According to r²SCAN+rVV10, a-La0.42Ta0.31Ge0.27O1.94 (remark: a learned potential made the glass) has a harmonic specific heat at 100 K of 0.160 J g⁻¹ K⁻¹, a harmonic specific heat at 150 K of 0.226 J g⁻¹ K⁻¹, a harmonic specific heat at 200 K of 0.276 J g⁻¹ K⁻¹, a harmonic specific heat at 250 K of 0.313 J g⁻¹ K⁻¹, a harmonic specific heat at 300 K of 0.340 J g⁻¹ K⁻¹ and a harmonic specific heat at 400 K of 0.376 J g⁻¹ K⁻¹. At the r²SCAN+rVV10 level, amorphous silicon boron aluminum oxynitride (B/(Si+B+Al) = 0.29, Al/(Si+B+Al) = 0.15, N/(N+O) = 0.3) (remark: a learned potential made the glass; the cells have voids) shows a harmonic specific heat at 100 K of 0.243 J g⁻¹ K⁻¹, a harmonic specific heat at 150 K of 0.401 J g⁻¹ K⁻¹, a harmonic specific heat at 200 K of 0.541 J g⁻¹ K⁻¹, a harmonic specific heat at 250 K of 0.661 J g⁻¹ K⁻¹, a harmonic specific heat at 300 K of 0.764 J g⁻¹ K⁻¹ and a harmonic specific heat at 400 K of 0.923 J g⁻¹ K⁻¹. According to r²SCAN+rVV10, a-Se0.65Ge0.23In0.12 (remark: a learned potential made the glass) has a harmonic specific heat at 100 K of 0.209 J g⁻¹ K⁻¹, a harmonic specific heat at 150 K of 0.250 J g⁻¹ K⁻¹, a harmonic specific heat at 200 K of 0.271 J g⁻¹ K⁻¹, a harmonic specific heat at 250 K of 0.282 J g⁻¹ K⁻¹, a harmonic specific heat at 300 K of 0.289 J g⁻¹ K⁻¹ and a harmonic specific heat at 400 K of 0.295 J g⁻¹ K⁻¹. According to r²SCAN+rVV10, a-Se0.79As0.16P0.05 (remark: a learned potential made the glass) has a harmonic specific heat at 100 K of 0.230 J g⁻¹ K⁻¹, a harmonic specific heat at 150 K of 0.271 J g⁻¹ K⁻¹, a harmonic specific heat at 200 K of 0.292 J g⁻¹ K⁻¹, a harmonic specific heat at 250 K of 0.304 J g⁻¹ K⁻¹, a harmonic specific heat at 300 K of 0.311 J g⁻¹ K⁻¹ and a harmonic specific heat at 400 K of 0.318 J g⁻¹ K⁻¹. According to r²SCAN+rVV10, a-Ti0.33Bi0.31Ta0.24La0.12O1.9 (remark: a learned potential made the glass) has a harmonic specific heat at 100 K of 0.150 J g⁻¹ K⁻¹, a harmonic specific heat at 150 K of 0.216 J g⁻¹ K⁻¹, a harmonic specific heat at 200 K of 0.265 J g⁻¹ K⁻¹, a harmonic specific heat at 250 K of 0.301 J g⁻¹ K⁻¹, a harmonic specific heat at 300 K of 0.328 J g⁻¹ K⁻¹ and a harmonic specific heat at 400 K of 0.362 J g⁻¹ K⁻¹. According to r²SCAN+rVV10, a-Sb0.46Se0.41Ge0.13 (remark: a learned potential made the glass) has a harmonic specific heat at 500 K of 0.251 J g⁻¹ K⁻¹ and a harmonic specific heat at 600 K of 0.252 J g⁻¹ K⁻¹. According to r²SCAN+rVV10, a-La0.81Si0.19O1.59 (remark: a learned potential made the glass) has a harmonic specific heat at 100 K of 0.182 J g⁻¹ K⁻¹, a harmonic specific heat at 150 K of 0.254 J g⁻¹ K⁻¹, a harmonic specific heat at 200 K of 0.303 J g⁻¹ K⁻¹, a harmonic specific heat at 250 K of 0.337 J g⁻¹ K⁻¹, a harmonic specific heat at 300 K of 0.361 J g⁻¹ K⁻¹ and a harmonic specific heat at 400 K of 0.392 J g⁻¹ K⁻¹. According to r²SCAN+rVV10, a-Hf0.7Y0.22Sr0.08O1.81 (remark: a learned potential made the glass) has a harmonic specific heat at 500 K of 0.351 J g⁻¹ K⁻¹ and a harmonic specific heat at 600 K of 0.361 J g⁻¹ K⁻¹. At the r2SCAN level, amorphous Cu0.67W0.33 alloy (remark: a learned potential made the glass; the alloy has partly unmixed; some cells are partly ordered) shows a harmonic specific heat at 500 K of 0.237 J g⁻¹ K⁻¹ and a harmonic specific heat at 600 K of 0.238 J g⁻¹ K⁻¹. According to r2SCAN, a-Fe0.57Si0.2P0.18B0.05 (remark: a learned potential made the glass) has a harmonic specific heat at 500 K of 0.543 J g⁻¹ K⁻¹ and a harmonic specific heat at 600 K of 0.551 J g⁻¹ K⁻¹. At the r²SCAN+rVV10 level, amorphous silicon calcium oxynitride (Ca/(Si+Ca) = 0.11, N/(N+O) = 0.27) (remark: a learned potential made the glass) shows a harmonic specific heat at 100 K of 0.239 J g⁻¹ K⁻¹, a harmonic specific heat at 150 K of 0.387 J g⁻¹ K⁻¹, a harmonic specific heat at 200 K of 0.515 J g⁻¹ K⁻¹, a harmonic specific heat at 250 K of 0.624 J g⁻¹ K⁻¹, a harmonic specific heat at 300 K of 0.716 J g⁻¹ K⁻¹ and a harmonic specific heat at 400 K of 0.855 J g⁻¹ K⁻¹. At the r2SCAN level, amorphous Fe-B-Co alloy (20 at.% B and 10 at.% Co, balance Fe) (remark: a learned potential made the glass) shows a harmonic specific heat at 100 K of 0.228 J g⁻¹ K⁻¹, a harmonic specific heat at 150 K of 0.330 J g⁻¹ K⁻¹, a harmonic specific heat at 200 K of 0.391 J g⁻¹ K⁻¹, a harmonic specific heat at 250 K of 0.430 J g⁻¹ K⁻¹, a harmonic specific heat at 300 K of 0.455 J g⁻¹ K⁻¹ and a harmonic specific heat at 400 K of 0.484 J g⁻¹ K⁻¹. At the r²SCAN+rVV10 level, amorphous H32N31B22Si15 at 2.492 g/cm³ (remark: a learned potential made the glass) shows a harmonic specific heat at 100 K of 0.187 J g⁻¹ K⁻¹, a harmonic specific heat at 150 K of 0.362 J g⁻¹ K⁻¹, a harmonic specific heat at 200 K of 0.543 J g⁻¹ K⁻¹, a harmonic specific heat at 250 K of 0.721 J g⁻¹ K⁻¹, a harmonic specific heat at 300 K of 0.886 J g⁻¹ K⁻¹ and a harmonic specific heat at 400 K of 1.16 J g⁻¹ K⁻¹. According to r2SCAN, amorphous B32Ti30Ta23W15 (remark: a learned potential made the glass) has a harmonic specific heat at 100 K of 0.126 J g⁻¹ K⁻¹, a harmonic specific heat at 150 K of 0.171 J g⁻¹ K⁻¹, a harmonic specific heat at 200 K of 0.202 J g⁻¹ K⁻¹, a harmonic specific heat at 250 K of 0.223 J g⁻¹ K⁻¹, a harmonic specific heat at 300 K of 0.237 J g⁻¹ K⁻¹ and a harmonic specific heat at 400 K of 0.255 J g⁻¹ K⁻¹. At the r²SCAN+rVV10 level, amorphous Si56B25P10Li9 oxide (remark: a learned potential made the glass; the cells have voids) shows a harmonic specific heat at 500 K of 1.05 J g⁻¹ K⁻¹ and a harmonic specific heat at 600 K of 1.12 J g⁻¹ K⁻¹. At the r²SCAN+rVV10 level, amorphous Ge30Si28Se42 (remark: a learned potential made the glass) shows a harmonic specific heat at 500 K of 0.382 J g⁻¹ K⁻¹ and a harmonic specific heat at 600 K of 0.386 J g⁻¹ K⁻¹.